Formula, Symmetry, Case, Theory, Remark, Result
Cu3AsS4, P-43m, -, RPBE, -, hydrogen adsorption energy calculated with the RPBE functional -0.51 eV; ΔE_OH* (RPBE) 0.80 eV
SmNi2Sb2, #129, -, RPBE, -, hydrogen adsorption energy calculated with the RPBE functional -0.607 eV; ΔE_CO* (RPBE) -1.53 eV
Ta4Nb2W3, P-3m1, -, RPBE, -, hydrogen adsorption energy calculated with the RPBE functional -0.84 eV
SrIrGa3, I4mm, (001) surface, RPBE, -, hydrogen adsorption energy calculated with the RPBE functional -0.06 eV
Co3GaGe2, P6/mmm, (0001) surface, RPBE, -, hydrogen adsorption energy calculated with the RPBE functional -0.508 eV; ΔE_CO* (RPBE) -1.54 eV; RPBE adsorption energy of H relative to that of CO 1.03 eV
SmPdIn, #189, (11-21) surface plane, RPBE, -, hydrogen adsorption energy calculated with the RPBE functional -0.39 eV
dicobalt silicide (Co2Si), #62, (013) surface plane, RPBE, -, hydrogen adsorption energy calculated with the RPBE functional -0.59 eV; ΔE_OH* (RPBE) -0.18 eV; RPBE adsorption energy of H relative to that of OH -0.41 eV
AgAu7, #225, (111) surface plane, RPBE, -, hydrogen adsorption energy calculated with the RPBE functional 0.314 eV; ΔE_CO* (RPBE) 0.09 eV; RPBE adsorption energy of H relative to that of CO 0.22 eV
delafossite copper aluminum dioxide, #166, (01-12) surface plane, RPBE, -, hydrogen adsorption energy calculated with the RPBE functional 1.10 eV
Cu2CdSiSe2S2, #5, (100) surface plane, RPBE, -, hydrogen adsorption energy calculated with the RPBE functional 1.39 eV
Ca2Pd6Sb, C2/m, (001) surface, RPBE, -, hydrogen adsorption energy calculated with the RPBE functional -0.484 eV; ΔE_CO* (RPBE) -1.59 eV; RPBE adsorption energy of H relative to that of CO 1.11 eV
Au3InSb2, #63, (100) surface plane, RPBE, relaxed again to a volume 8% larger than its try's, hydrogen adsorption energy calculated with the RPBE functional 0.44 eV; sulfur adsorption energy calculated with the RPBE functional 0.11 eV; RPBE adsorption energy of H relative to that of S 0.33 eV
BaSrSb3, #52, (101) surface plane, RPBE, -, hydrogen adsorption energy calculated with the RPBE functional 0.28 eV; ΔE_NH2* (RPBE) -0.29 eV; RPBE adsorption energy of H relative to that of NH2 0.58 eV
IrGe, #62, (011) surface plane, RPBE, -, hydrogen adsorption energy calculated with the RPBE functional -0.36 eV; ΔE_OH* (RPBE) -0.08 eV; RPBE adsorption energy of H relative to that of OH -0.28 eV
RbPtAs, #63, "(010) surface plane, slab: large", RPBE, relaxed again to a volume 9% larger than its try's, hydrogen adsorption energy calculated with the RPBE functional 0.43 eV; oxygen adsorption energy calculated with the RPBE functional 0.24 eV; RPBE adsorption energy of H relative to that of O 0.19 eV
Nb3Cu2, #139, "(110) surface plane, slab: large", RPBE, -, hydrogen adsorption energy calculated with the RPBE functional -0.97 eV; nitrogen adsorption energy calculated with the RPBE functional -2.18 eV; RPBE adsorption energy of H relative to that of N 1.217 eV